Calculated properties

## α-cristobalite SiO2(101) surface with 4.9 single silanol groups/nm², reaction O-H* + La(iPrCp)3 → O-La(iPrCp)2* + iPrCpH (first ligand exchange), 1.63 nm² cell
transition-state theory on HSE06-D3(BJ)//r²SCAN+rVV10 results
remark: r2SCAN+rVV10 missed its lab check on barriers; crowded by its periodic images; the products lie above the transition state
lg(k/s⁻¹) for passage over the barrier from the adsorbed state at 100 °C: 4.5
lg(k/s⁻¹) for passage over the barrier from the adsorbed state at 200 °C: 6.2
lg(k/s⁻¹) for passage over the barrier from the adsorbed state at 300 °C: 7.3
lg(k/s⁻¹) for passage over the barrier from the adsorbed state at 400 °C: 8.1

## 1T-HfS2 (P-3m1, No. 164), Pb(Hf)
DD-RSH-CAM results
shortest Pb–S bond length, q = 0: 2.62 angstrom
Pb displacement from the ideal lattice site, charge state 0: 0.00 angstrom
shortest Pb–S bond length, q = -1: 2.69 angstrom
Pb displacement from the ideal lattice site, charge state -1: 0.02 angstrom
shortest Pb–S bond length, q = -2: 2.75 angstrom
Pb displacement from the ideal lattice site, charge state -2: 0.02 angstrom

## Cl/Si(100) at a coverage of 10.2 atoms/nm² (starting from the clean p(2×2) buckled-dimer surface), one impact of a neutral 25 eV Kr atom, incident along the normal, aimed at a point 0.1 Å from the highest Si atom, on a line that passes 1.85 Å from Cl 1.0 Å above the top and 0.10 Å from Si at the top, slab at 0 K, depths below the host's highest atom, negative above it
r²SCAN molecular dynamics results
remark: one trajectory, not a mean
increase in potential energy at t = 1.3 fs: -0.02 eV
increase in potential energy at t = 9.8 fs: 0.09 eV
increase in potential energy at t = 18.5 fs: 0.95 eV
increase in potential energy at t = 27.4 fs: 4.34 eV
increase in potential energy at t = 37.8 fs: 10.52 eV
increase in potential energy at t = 43.2 fs: 12.06 eV

## aqueous-phase oxidation of the germanium–silicon bond in GeH3-SiH3 (a model cluster for SiGe) using H2O2 as the oxidant along with HF, 3 further explicit waters, etchant at 1 mol/L, its parts already together, multistep oxidation
ωB97M-V/C-PCM//B3LYP-D4 results
remark: this method missed its lab check; no saddle was found, so a constrained structure stands in for it; in ωB97M-V/SMD it lies below a neighboring minimum, so is no barrier from that side
free energy of the Si–O bond-forming transition state TS1 relative to the isolated reactants at 25 °C: 119.0 kJ mol⁻¹

## SiH3CH3 adsorbed on Si-terminated Mo3Si(110) with 17.7 × 10¹⁴ atoms/cm² of predeposited Si, 1.35 nm² cell
rev-vdW-DF2 results
remark: this method missed its lab check on clean surfaces; the search may have missed a lower arrangement of the layer
E_ads (negative if bound): -0.43 eV

## reaction SiH4* + Cl* → SiH3* + HCl* on Rh(211) precovered with 5.6 Cl per nm², 1.07 nm² cell
harmonic transition-state theory on RPBE//rev-vdW-DF2 results
remark: an adsorbed state may be short-lived; only an estimate, as no saddle converged
log10(k_rev/s⁻¹) at 300 °C, per site at unit coverages: -5.1

## amorphous 2:1:1 indium-gallium-zinc oxide, In atom (bonded to 5 O; 3.91 Å from the defect) at an O vacancy holding two H (charge +2; as one H on metal and a hydroxyl; the missing O was bonded to 1 In, 2 Ga and 1 Zn; nearest metals Ga at 1.7 Å, Zn at 2.0 Å, In at 2.2 Å, Ga at 2.9 Å and In at 3.8 Å)
r2SCAN results
remark: such values missed their lab check, which had only other elements; a learned potential made the glass
nuclear quadrupole interaction constant C_Q(¹¹⁵In): -209 MHz
quadrupolar asymmetry parameter ηQ: 0.38

## zinc-blende BAs, v(As), net spin 1 μB at charge 0 and 0 μB at charge -1
DD-r²SCAN results
remark: the same atoms are lower as another defect; the spin is unsure; may be a broken-symmetry spin state
(0/-1) CTL above the VBM: 0.95 eV
(0/-1) CTL below the CBM: 0.93 eV

## first transition state in the aqueous cleavage of the Si-O bond of Si(OH)3-OTi(OH)3 (a cluster model of a silicate of Ti) by water (helped by H3PO4), 3 further explicit waters, etchant at 1 mol/L, associative path; at this point: Si-O forms and 2 H transfers
ωB97M-V/SMD//B3LYP-D4 results
Si(central)–O(leaving) Wiberg index: 0.66
intrinsic atomic orbital (IAO) charge on the Si center: 1.86 e
partial charge on the leaving oxygen from intrinsic atomic orbital analysis: -0.83 e
bond order (Wiberg) of the nascent Si–O bond: 0.55

## Co (Fm-3m, No. 225), adsorbed O* on the (111) facet, unreconstructed, with the B step (close-packed, with a triangular microfacet), on the vicinal (332) surface with terraces 11.3 Å wide, one O per 7.3 Å of step, with O at the step, in an hcp hollow, bonded to 1 Co of the step's edge and 2 Co of the terrace
PBEsol results
μ(O): 0.1 Bohr magnetons

## reaction WO2(OH)-OWO2OH + HO2⁻ (aq, W-O cleavage, anion O-O bond kept, WO3 cluster model), 3 further explicit waters, etchant at 1 mol/L, a path on which the metal first binds the new group
B3LYP-D4/C-PCM results
remark: this method missed its lab check; the metal has fewer neighbors than in many solids, so may react far more easily than its film; the metal may hold too few waters; ωB97M-V's barriers on metals are below measured ones; forms with a further bridge, which can be much lower, were left out
free energy difference at 25 °C between the two points that fix the ωB97M-V barrier (upper minus lower): 44.5 kJ mol⁻¹

## amorphous In-Ga-Zn oxide (In:Ga:Zn = 1:2:1), O atom (neighbours Ga at 1.83 Å (which has 4 O), Zn at 1.89 Å (4 O), In at 2.08 Å (5 O)), defect-free, quenched sample 6, 1 eV broadening, energy scale calibrated to ZnO's measured peak
r²SCAN with half a core hole results
remark: not checked against measurements; a learned potential made the glass
absorption cross-section at the only O K-edge peak: 1.19 Mb

## InAl3P4 (P-43m, No. 215), Rh(In), an ordered alloy
HSE06 results
300 K emission peak width (FWHM) for capture of a CBM electron by the 0 charge state: 0.30 eV

## NbN (P-6m2), Pt migration by the interstitial mechanism
optB86b-vdW on r²SCAN geometries results
remark: not checked against measurements
activation energy for migration within the (001) plane: 2.38 eV
migration barrier in all three dimensions: 2.97 eV
formation energy of the highest transition state for Pt migration, referenced to bulk Pt: 13.61 eV
E_int − E_min, with E_int for the true interstitial and E_min for the lowest-energy form, on a host site: 0.67 eV
Em for the direct interstitial mechanism, solute never residing on a host site: 2.30 eV

## gaseous ZnH(OMe), name: hydrido(methoxo)zinc
binary-encounter-Bethe (BEB) theory on G0W0 levels//ωB97X-D3(BJ) results
remark: not checked against measurements
total electron ionization cross section at 10 eV: 0.000957 Å²
total electron ionization cross section at 12 eV: 0.316 Å²
total electron ionization cross section at 15 eV: 1.08 Å²
total electron ionization cross section at 20 eV: 2.71 Å²
total electron ionization cross section at 30 eV: 5.18 Å²
total electron ionization cross section at 50 eV: 7.44 Å²

## Ruddlesden-Popper phase Ba4Ti3O10, (001) film at -2% biaxial strain, space group I4/mmm
LDA results
remark: not checked against measurements
calculated E_gap: 1.80 eV